Simulation summary

Sr2IrGa2 (space group C2/m), (010) surface, 8.7 Å film by DFT-PBEsol -> surface energy 0.88 J m⁻²
TaIrSi (space group Pnma), (001) surface, 10.9 Å film by DFT-PBEsol -> surface energy 3.18 J m⁻²
Sc4FeCo3 (space group I4/mmm), (100) surface, 4.3 Å film by r2SCAN+rVV10 (remark: doubtful: it includes the strain energy of another functional's geometry) -> surface energy 1.67 J m⁻²
Sc₄TiSb₅(100) (space group No. 139), thickness t = 8.1 Å by r2SCAN+D3(BJ)-ATM+SOC (remark: doubtful: it includes the strain energy of another functional's geometry) -> surface energy 1.22 J m⁻²
VIr2 (space group I41/amd), (101) surface, 11.2 Å film by MACE-MPA-0 (machine-learned potential) -> surface energy 2.95 J m⁻²
Ca₂Mg₃Au₂Ga(010) (space group No. 8), thickness t = 6.5 Å by DFT-r2SCAN -> surface energy 0.91 J m⁻²
MgZnO2 (space group Pna21), (100) surface, 5.7 Å film by DFT-PBEsol -> surface energy 1.14 J m⁻²
cubic Rb₃Bi(110), thickness t = 9.5 Å by DFT-HSE06 -> surface energy 0.23 J m⁻²
MgGaAs (space group C2), (001) surface, 22.5 Å film by HISS+SOC (remark: doubtful: it includes the strain energy of another functional's geometry) -> surface energy 0.33 J m⁻²
Y2Rh2In (space group Immm), (010) surface, 8.7 Å film by r2SCAN+D3(BJ) -> surface energy 1.77 J m⁻²
Na2CN2 (space group C2/m), (100) surface, 7.1 Å film by PET-MAD-S 1.6 (machine-learned potential) -> surface energy 0.69 J m⁻²
Sc₂SbSe(001) (space group No. 62), thickness t = 6.7 Å by DFT-PBEsol -> surface energy 1.37 J m⁻²
Ni3Sb2As2 (space group P21/c), (010) surface, 15.9 Å film by DFT (LDA) (remark: doubtful: it includes the strain energy of another functional's geometry) -> surface energy 1.04 J m⁻²
CaRuB (space group P4/nmm), (101) surface, 10.6 Å film by DFT-HSE06 (remark: doubtful: it includes the strain energy of another functional's geometry) -> surface energy 1.23 J m⁻²
Sc₄Zn₃Si(10-10) (space group No. 166), thickness t = 4.0 Å by PET-OMat-S (machine-learned potential) -> surface energy 1.26 J m⁻²
MoRhP(010) (space group No. 62), thickness t = 5.8 Å by SevenNet-0 (machine-learned potential) -> surface energy 1.22 J m⁻²
Rh₄Al(110) (space group No. 87), thickness t = 12.6 Å by HISS (remark: doubtful: it includes the strain energy of another functional's geometry) -> surface energy 2.54 J m⁻²
Y₂IrIn(110) (space group No. 123), thickness t = 12.1 Å by DFT-PBEsol -> surface energy 1.13 J m⁻²
YZrZn₂(110) (space group No. 225), thickness t = 4.8 Å by DFT-r2SCAN -> surface energy 1.19 J m⁻²
Pt₂NiSi₄(11-20) (space group No. 166), thickness t = 9.4 Å by vdW-DF-cx (remark: doubtful: it includes the strain energy of another functional's geometry) -> surface energy 1.61 J m⁻²
Ba2MgAu (space group R3m), (11-20) surface, 9.5 Å film by DFT-r2SCAN -> surface energy 0.43 J m⁻²
Ba3NF3 (space group P21/m), (010) surface, 6.0 Å film by DFT (LDA) (remark: doubtful: it includes the strain energy of another functional's geometry) -> surface energy 0.80 J m⁻²
Cu₃Sn(100) (space group No. 139), thickness t = 7.7 Å by DFT-PBEsol -> surface energy 1.23 J m⁻²
Sc5SiTe4 (space group I4/m), (100) surface, 9.1 Å film by DFT-HSE06 (remark: doubtful: it includes the strain energy of another functional's geometry) -> surface energy 0.85 J m⁻²
MgRuNiAl (space group F-43m), (110) surface, 8.4 Å film by DFT-r2SCAN -> surface energy 2.01 J m⁻²
CoAsO₄(110) (space group No. 74), thickness t = 6.0 Å by DFT-HSE06 -> surface energy 1.02 J m⁻²
Co3Pt2NiSi3 (space group P3m1), (11-20) surface, 7.6 Å film by DFT-r2SCAN (remark: doubtful) -> surface energy 1.84 J m⁻²
triclinic CuWO4 (space group P-1), (100) surface, 4.6 Å film by AM05 (remark: not the ground state; doubtful: it includes the strain energy of another functional's geometry) -> surface energy 2.82 J m⁻²
Si3C (space group P-6m2), (11-20) surface, 5.1 Å film by DFT-PBEsol -> surface energy 0.80 J m⁻²
HfTaGe (space group P4/nmm), (100) surface, 9.5 Å film by DFT-PBEsol -> surface energy 2.51 J m⁻²
Tl₃ClBr₂(010) (space group No. 71), thickness t = 13.0 Å by r2SCAN+rVV10 -> surface energy 0.15 J m⁻²
ScRhSi₃(100) (space group No. 65), thickness t = 3.9 Å by DFT-PBEsol -> surface energy 1.60 J m⁻²